DFT results

BaCuAg (space group P-6m2), (10-11) surface / r2SCAN / surface energy 0.55 J/m2
LuCuZn2Te4 (space group R3m), (0001) surface / r²SCAN+rVV10 (remark: may be polar) / surface energy 0.59 J/m2
trigonal NaPrSnS3 (sodium praseodymium tin sulfide) (space group P3m1), (01-11) facet / r²SCAN+rVV10 / surface energy 0.55 J/m2
cubic PtSnSe (platinum tin selenide) (space group P2_13), (111) facet / r²SCAN+rVV10 (remark: may be polar) / surface energy 1.24 J/m2
(110) cubic barium aluminum tantalate surface (space group Fm-3m) / r2SCAN (remark: may be polar) / surface energy 3.40 J/m2
hexagonal Re3OsN (rhenium osmium nitride) (space group P6_3mc), (0001) facet / PBEsol / surface energy 1.66 J/m2
monoclinic LaInSb2 (lanthanum indium antimonide) (space group P2_1/m), (11-1) facet / r²SCAN+rVV10 (remark: perhaps lowered by a distortion) / surface energy 0.78 J/m2
monoclinic Ta2W3Si10 (tantalum tungsten silicide) (space group C2/m), (110) facet / r2SCAN / surface energy 2.47 J/m2